{"formula": "CH3C(CH3)NCHCH2* → CH3C(CH3)NCHCH* + H* on the Al-terminated Ni2Al3(10-11) surface", "xc": "optB88-vdW//rev-vdW-DF2", "remark": "not checked against measurements", "reaction energy (each species adsorbed separately) [eV]": 0.25}
{"formula": "N2H4* → NH2NH* + H* step on ruthenium(10-15) carrying 2.4 preadsorbed N,N'-dimethylacetamidinate (Me-amd) ligands per nm²", "case": "1.69 nm² cell, Me-amd: N,N'-dimethylacetamidinate", "xc": "r2SCAN+rVV10//rev-vdW-DF2", "remark": "not checked against measurements", "reaction energy (each species adsorbed separately) [eV]": -0.48}
{"formula": "dissociation of adsorbed AlF into adsorbed Al and F on the Al-terminated NiAl(100) surface", "xc": "optB88-vdW//rev-vdW-DF2", "remark": "this method puts whole depositions too far uphill", "reaction energy (each species adsorbed separately) [eV]": -0.29}
{"formula": "β-Si3N4(0001) surface with 6.0 NH2/nm² and 6.0 NH/nm²", "case": "reaction N-SiH2(NHtBu)* + N → N-SiH(NHtBu)* + NH (hydrogen abstraction by a radical; following N-H* + SiH2(NHtBu)2 → N-SiH2(NHtBu)* + tBuNH2; the grafted Si is bonded to one NH of the surface), computational cell spanning 1.50 nm^2", "xc": "r2SCAN+rVV10", "remark": "not checked against measurements", "reaction energy (from the separated reactants to the separated products) [eV]": 0.36, "reaction energy (from the separated reactants to the separated products, at the best site found) [eV]": 0.29, "reaction energy (from the separated reactants to the adsorbed products, before desorption) [eV]": 0.08, "desorption energy of the gaseous product [eV]": 0.28}
{"formula": "the reaction MoOCl4* + SiI3* → MoOCl3* + SiClI3* on Si-terminated Mo5Si3(110)", "xc": "RPBE//rev-vdW-DF2", "remark": "this method puts whole depositions too far uphill; a bond is so stretched that an adsorbate may be little more than its pieces", "reaction energy (each species adsorbed separately) [eV]": -1.11}
{"formula": "reaction Hf(N(CH3)2)2(NH3)(Cp)* → Hf(HN(CH3)2)(N(CH3)2)(NH2)(Cp)* on Hf/N-terminated HfN(100)", "xc": "rev-vdW-DF2", "remark": "this method puts whole depositions too far uphill", "reaction energy (each species adsorbed separately) [eV]": -0.48}
{"formula": "amorphous-phase Na2Si2O5", "case": "reaction Na-O + NH3 → Na-NH2 + H-O of one molecule with one Na-O bond, single 2.2 Å Na–O bond, a low-TS, low-product choice, attacked Na linked to 3 O, leaving O linked to 1 Si and 2 Na at angles of 87° and 145° to the bond", "xc": "r2SCAN on r2SCAN+rVV10 geometries", "remark": "the same calculation in r2SCAN+rVV10 missed its lab check on reaction energies; a learned potential made the glass; other bonds change too; the search is unsure in glasses with a metal; includes a lasting rearrangement of the glass", "reaction energy (from the free gas and the empty glass, negative if favourable) [eV]": 0.49}
{"formula": "Langmuir–Hinshelwood step NH3* + F* → NH2* + HF* on the (321) surface of Mo precovered with 10.8 F per nm²", "case": "periodic surface cell of 1.11 square nanometres", "xc": "r2SCAN+rVV10//rev-vdW-DF2", "remark": "not checked against measurements", "reaction energy (each species adsorbed separately) [eV]": 0.60}